Computed values

r2SCAN predicts that GaTeI (#61) has a net moment of 0.00 μB per atom.
r2SCAN gives LiMgCuAl intermetallic (#8) a net moment of 0.00 μB per atom.
r2SCAN predicts that Ti3VO6 (titanium vanadium oxide) (#9) has a net moment of 0.00 μB per atom.
r2SCAN predicts that Ba2Sr4Y3W6N18 (#71) has a net moment of 0.00 μB per atom.
r2SCAN gives NbSbO4 (#52) a net moment of 0.00 μB per atom.
r2SCAN predicts that CoNiAlSi (F-43m) has a net moment of 0.00 μB per atom.
PBEsol predicts that Ti2Ir3Zn intermetallic (#12) has a net moment of 0.00 μB per atom.
r2SCAN gives CoGa2N3 (cobalt gallium nitride) (#115) a net moment of 0.00 μB per atom.
r2SCAN gives ScHBr2 (#194) a net moment of 0.00 μB per atom.
r²SCAN+rVV10 predicts that RbAl4Sb3Te2 (#115) has a net moment of 0.00 μB per atom.
r2SCAN gives Hf6O11S (P21/c) a net moment of 0.00 μB per atom.
r2SCAN gives Ca2BeAl2Si3 (calcium beryllium aluminum silicide) (#156) a net moment of 0.00 μB per atom.
r2SCAN predicts that SnGeO3 (#148) has a net moment of 0.00 μB per atom.
r2SCAN gives KYPt4 intermetallic (#191) a net moment of 0.00 μB per atom.
r2SCAN gives Ir5Ge (iridium germanide) (#12) a net moment of 0.00 μB per atom.
r²SCAN+U gives CaMn2O4 (calcium manganese oxide) (#174) a net moment of 0.00 μB per atom.
HSEsol gives LiMgInTe3 (lithium magnesium indium telluride) (#1) a net moment of 0.00 μB per atom.
r2SCAN predicts that Au4HgSb12 (gold mercury antimonide) (#204) has a net moment of 0.00 μB per atom.
r2SCAN predicts that ZnAlCrS4 (zinc aluminum chromium sulfide) (#91) has a net moment of 0.00 μB per atom.
r2SCAN predicts that Ga2GeS (#122) has a net moment of 0.00 μB per atom.
r2SCAN predicts that HfSnO3 (hafnium tin oxide) (#14) has a net moment of 0.00 μB per atom.
r²SCAN+rVV10 predicts that Pt2Ga3 (R-3m) has a net moment of 0.00 μB per atom.
r²SCAN+rVV10 predicts that (CPSF6)(C2PF6)(C2SF6)14 (#6) has a net moment of 0.00 μB per atom.
r2SCAN predicts that RaBaAlNbO6 (#216) has a net moment of 0.00 μB per atom.
HSE06 predicts that Ca3SnSe4 (calcium tin selenide) (#65) has a net moment of 0.00 μB per atom.
r²SCAN+D3 predicts that (COS)(CO2)8 (#8) has a net moment of 0.00 μB per atom.
r2SCAN gives Sr2ZnTaO5F (#7) a net moment of 0.00 μB per atom.
r²SCAN+rVV10 predicts that MgInF3 (magnesium indium fluoride) (#221) has a net moment of 0.00 μB per atom.
r²SCAN+rVV10 predicts that MgZn2BeTe4 (magnesium zinc beryllium telluride) (#82) has a net moment of 0.00 μB per atom.
r2SCAN predicts that Fe6NiGaN (iron nickel gallium nitride) (#216) has a net moment of 1.82 μB per atom.
r2SCAN predicts that LiZn8GaSe2S8 (#4) has a net moment of 0.00 μB per atom.
r2SCAN gives MoBe2 (Fd-3m) a net moment of 0.00 μB per atom.